DFT results

With r2SCAN, we obtain for a (010)-oriented monoclinic CdZn4Se2Te3 surface (Cm, #8) (t_film = 6.3 Å) an electron affinity (EA) of 3.5 eV.
Calculations on a (010)-oriented monoclinic Li3AlGa2O6 surface (Cm, #8) (t_film = 13.8 Å) with r2SCAN+D3(BJ) yield an electron affinity (EA) of 3.9 eV.
With PBEsol, we obtain for a (11-20)-oriented trigonal MgAcReO6 surface (P312, #149) (t_film = 10.5 Å) an electron affinity (EA) of 5.4 eV.
Calculations on a (110)-oriented monoclinic CdSbO2Cl surface (P21/m, #11) (t_film = 9.9 Å) with LDA yield an electron affinity (EA) of 4.3 eV.
Calculations on an isolated sheet of rhombohedral Sc2CF2 (R-3m, #166) (thickness of 3 layers) with vdW-DF3-opt1 yield an electron affinity (EA) of 4.3 eV.
With LDA, we obtain for a (110)-oriented tetragonal GaAlSb2 surface (I-42d, #122) (t_film = 17.4 Å) an electron affinity (EA) of 4.2 eV.
Calculations on a (110)-oriented orthorhombic TiVO4 surface (Pmc21, #26) (t_film = 10.4 Å) with PBEsol yield an electron affinity (EA) of 5.2 eV.
Calculations on a (100)-oriented tetragonal Ca4GeS5 surface (I4, #79) (t_film = 17.7 Å) with HLE16 yield an electron affinity (EA) of 2.4 eV.
Calculations on an isolated sheet of rhombohedral HfZr3S8 (R-3m, #166) (1L) with r2SCAN+D3(BJ) yield an electron affinity (EA) of 5.2 eV.
Calculations on an isolated sheet of trigonal FePb2C6N6 (P-3, #147) (1L) with LDA+U (remark: doubtful) yield an electron affinity (EA) of 1.4 eV.
With PBEsol, we obtain for a (100)-oriented tetragonal Sr2Ti2As2OF2 surface (I4/mmm, #139) (t_film = 8.0 Å) an electron affinity (EA) of 2.6 eV.
With rVV10, we obtain for an isolated sheet of monoclinic silicon ditelluride (SiTe2) (P21/c, #14) (thickness of 2 layers) an electron affinity (EA) of 4.3 eV.